DFT results

hafnium zirconium oxide (HfZrO4) (Pc), Y atom occupying a Hf lattice site next to a C atom occupying an O lattice site, C1-symmetry defect of charge +1 at a 3-fold coordinated oxygen site, polar orthorhombic structure with alternating (001) layers of hafnium and zirconium by RPBE at r²SCAN's lattice => ⟨d(C–O)⟩ over 2 O neighbors of the defect C 1.507 Å